Simulation summary

orthorhombic HgBe<sub>3</sub>STe<sub>3</sub> [Amm2, no. 38] / r²SCAN+rVV10 / directionally averaged hole effective mass (harmonic mean): 0.266 m_e